Formula	Space group	Method	Remark	Net magnetic moment [μB per atom]
Fe$_7$N$_2$	C222$_1$	r2SCAN	-	2.00
HoPaO$_4$	R$\bar{3}$m	r2SCAN	4f moments left out	0.00
Os$_3$Ir$_2$ZnSi$_4$	R$\bar{3}$m	r2SCAN	-	0.00
K$_2$HfMo$_2$O$_9$	P4$_2$/m	r²SCAN+U+rVV10	-	0.00